Crystal	Symmetry	Case	Method	Remark	Result
HfO4Sn	Cmmm	negative charge carriers (e⁻)	HSE06+SOC	-	Seebeck coefficient at 900 K and a carrier concentration of 1e+18 cm⁻³ -506 μV/K; Seebeck coefficient at 900 K and a carrier concentration of 1e+19 cm⁻³ -311 μV/K; Seebeck coefficient at 900 K and a carrier concentration of 1e+20 cm⁻³ -135 μV/K
B2Rh6Sn5	P-62m	holes in the valence band	r2SCAN+SOC	The undoped crystal's own electrons and holes change the coefficient by 10 μV/K or more up to 10²¹ per cm³ at 300 K, up to 10²¹ at 600 K and up to 10²¹ at 900 K, and the second set's often at heavier doping and lower temperature too. Those values hang on the overlap, and on giving electrons and holes the same relaxation time. r2SCAN can close a real gap. HSE06 gives these bands no gap	Seebeck coefficient at 900 K and a carrier concentration of 1e+18 cm⁻³ 1 μV/K; Seebeck coefficient at 900 K and a carrier concentration of 1e+19 cm⁻³ 1 μV/K; Seebeck coefficient at 900 K and a carrier concentration of 1e+20 cm⁻³ 1 μV/K; Seebeck coefficient at 900 K and a carrier concentration of 1e+21 cm⁻³ 4 μV/K